Computed values

formula & space group & system & theory & remark & result \\
\hline
PbSiGe6C2 & Imm2 & 1 + 1 superlattice & r²SCAN-L & doubtful & density of states within about 0.4 eV of the Fermi level 0.246 states/eV per atom \\
Ag2AsPSe2 & P21/m & 1 + 1 superlattice & HSE06 & doubtful: the average over energy may be far from the value at the Fermi level itself, and can even change the other way & density of states within about 0.4 eV of the Fermi level 0.082 states/eV per atom \\
KNaCd2Sb2 & P-3m1 & - & SCAN & - & density of states within about 0.4 eV of the Fermi level 0.087 states/eV per atom \\
δ-SnAu & - & - & WC & - & density of states within about 0.4 eV of the Fermi level 0.338 states/eV per atom; elastic constant C12 85.23 GPa; elastic constant C13 65.76 GPa; elastic constant C44 30.23 GPa \\
NiGe2 & Fm-3m & - & r2SCAN & - & density of states within about 0.4 eV of the Fermi level 0.346 states/eV per atom; shear modulus (Hill average) 36.05 GPa; Young's modulus (Hill average) 98.50 GPa; elastic constant C11 166.1 GPa; elastic constant C12 100.9 GPa; elastic constant C44 38.56 GPa \\
TaN & P63/mmc & - & r2SCAN & - & density of states within about 0.4 eV of the Fermi level 0.161 states/eV per atom \\
ZrCo2Si2 & I4/mmm & - & BEEF-vdW & - & density of states within about 0.4 eV of the Fermi level 0.585 states/eV per atom \\
AlMo2Nb & P4/mmm & - & HSE06 & - & density of states within about 0.4 eV of the Fermi level 0.666 states/eV per atom; shear modulus (Hill average) 71.49 GPa; Young's modulus (Hill average) 192.8 GPa; elastic constant C11 314.1 GPa; elastic constant C12 143.8 GPa; elastic constant C13 185.9 GPa \\